Computed values

Within r2SCAN+rVV10, the reaction N-AlMe(OiPr)* + N → N-AlMe(OCMe2)* + NH (hydrogen abstraction by a radical; following N-H* + AlMe2(OiPr) → N-AlMe(OiPr)* + CH4; the grafted Al is bonded to one N and one NH2 of the surface) on AlN (101̄0) facet with one Al–NH₂ bond per top Al and one N–H bond per top N (in-plane supercell area of 0.93 nm²) is found to have a highest occupied level of the slab (after the step, with any gaseous product gone, relative to vacuum) of -3.45 eV, a lowest unoccupied level of the slab (after the step, with any gaseous product gone, relative to vacuum) of -1.26 eV and a change in the cell's outward dipole (after the step, with any gaseous product gone, from the surface before the step) of -0.08 e Å.
the RuO₂(110)-supported Ru_4 cluster (bare support) (most stable three-dimensional or standing geometry) was studied in DFT-PBEsol (remark: the slab's magnetism may be an artefact), where its shortest Ru-Ru distance within the cluster equals 2.25 Å, its shortest distance to a surface O atom equals 1.90 Å, its net Bader charge on the cluster equals 1.77 e, its net Hirshfeld spin moment on the cluster equals 0.0 μB and its adhesion energy against the free cluster frozen in this shape (positive if bound) equals 10.52 eV.
Within DFT (r2SCAN), an O atom (bonded to 2 In, 1 Ga and 1 Zn; to 1 In, 1 Ga and 1 Zn without the defect; 2.73 Å from the defect) at an O vacancy (charge +2; the missing O was bonded to 2 In and 1 Ga; nearest metals In at 2.2 Å, Ga at 2.3 Å, Zn at 2.8 Å and In at 3.3 Å) in low-density a-InGaZnO₄ model with ρ = 4.75 g·cm⁻³ (remark: not checked against measurements; a learned potential made the glass; includes a lasting rearrangement of the glass; without the cell's charged background, about 0.2 eV higher per unit of positive charge; with the core hole its sign may differ) is found to have an initial-state O 1s binding-energy shift (relative to its element's mean in the defect-free film) of -0.09 eV and an initial-state O 1s binding-energy shift (relative to the same atom without the defect) of -0.16 eV.
Within HSE06 on r2SCAN geometries, ZnO (P63mc) at a doping level of 2.6×10²¹ cm⁻³ (6.25% substitution of Zn by La) (regularly spaced neutral dopants, constrained to the pristine r2SCAN cell, no SO coupling) (remark: this method missed its lab check) is found to have an optical effective mass along c (undoped host with as many electrons in rigid bands) of 0.538 m_e and an optical effective mass perpendicular to c (undoped host with as many electrons in rigid bands) of 0.557 m_e.